DFT results

Calculations on TiTaRh6 (P4/mmm) with DFT-r2SCAN yield a volume of 14.2 Å³ per atom.

With DFT-r2SCAN, we obtain for Mg4Rh7Sb6 (Im-3m) a states at Fermi level with spin-orbit coupling of 0.27 per eV per atom.

With DFT-r2SCAN, we obtain for La2Pt2Al (C2/c) a bulk modulus of 96 GPa.

With r2SCAN+U, we obtain for NiTh(PO4)2 (P-3m1) a sizes of spin moments (with spin-orbit coupling, Ni) of 1.75 μB.

With DFT-r2SCAN, we obtain for Ag5SbSe5 (C2/m) an electrons per atom (filled shells, Ag 4d) of 9.8, a band centre from the Fermi level (filled shells, Ag 4d) of -3.99 eV, an electrons per atom (filled shells, Sb 5s) of 1.8, a band centre from the Fermi level (filled shells, Sb 5s) of -9.06 eV, an electrons per atom (filled shells, Sb 5p) of 2.5 and an electrons per atom (filled shells, Se 4p) of 4.7.

Calculations on ZnCo4Se8 (F-43m) with DFT-r2SCAN yield a net moment of 0.00 μB per atom.

Calculations on Mg2CrPd8 (C2/m) with DFT-r2SCAN yield an electrons per atom (filled shells, Cr 3d) of 4.8, a band centre from the Fermi level (filled shells, Cr 3d) of -1.65 eV, an electrons per atom (filled shells, Pd 4d) of 9.4 and a band centre from the Fermi level (filled shells, Pd 4d) of -2.59 eV.

Calculations on NaLi2VSe4 (I-42m) with r2SCAN+rVV10 yield a calculated band gap of 1.26 eV.